We ran r2SCAN on In2SiSTe2 [P3m1, trigonal] and found that its formation enthalpy is -0.17 eV/atom.

We ran MACE-MPA-0 (machine-learned potential) on LaAlSeS [Pm] and found that its formation enthalpy is -1.39 eV/atom.

When the strontium nickel phosphide SrNi2P2 [I4/mmm, tetragonal] is calculated with HSE06 (remark: doubtful: it includes the strain energy of another functional's geometry), the formation enthalpy is -0.79 eV/atom.

We ran r2SCAN+D3(BJ) on TeOF2 [Pca21, orthorhombic] and found that its formation enthalpy is -1.77 eV/atom.

When RbGaBr2Cl [P-1, triclinic] is calculated with PET-OMat-S (machine-learned potential), the formation enthalpy is -1.47 eV/atom.

We ran PBEsol on LaGaGe [P6/mmm] and found that its formation enthalpy is -0.76 eV/atom.

When Au2In3Ag [P-4m2] is calculated with r2SCAN, the formation enthalpy is -0.22 eV/atom.

We ran optB86b-vdW on the lithium chromium molybdenum oxide Li3CrMo2O6 [C2/m, monoclinic] (remark: not the ground state; doubtful: it includes the strain energy of another functional's geometry) and found that its formation enthalpy is -2.08 eV/atom.

When CsRbTeF6 [P3, trigonal] is calculated with HSE06, the formation enthalpy is -2.52 eV/atom.

When the potassium rubidium platinum hydride KRb3Pt2H4 [P-4m2, tetragonal] is calculated with PET-OMAD-S (machine-learned potential), the formation enthalpy is -0.28 eV/atom.

We ran PBEsol on TaMo2N [C2/m] and found that its formation enthalpy is -0.46 eV/atom.

We ran HSE06+D3(BJ) on GeAlSbSe [P3m1, trigonal] and found that its formation enthalpy is -0.32 eV/atom.

When BeZnGe2As4 [I-4, tetragonal] is calculated with LDA (remark: doubtful: it includes the strain energy of another functional's geometry), the formation enthalpy is -0.14 eV/atom.

When ScIrPdIn intermetallic [I-4m2, tetragonal] is calculated with optB88-vdW, the formation enthalpy is -0.75 eV/atom.

We ran optPBE-vdW on CaAs2O6 [C2/m, monoclinic] and found that its formation enthalpy is -1.75 eV/atom.

When In2SiS [R-3m, rhombohedral] is calculated with PET-MAD-S 1.6 (machine-learned potential), the formation enthalpy is -0.07 eV/atom.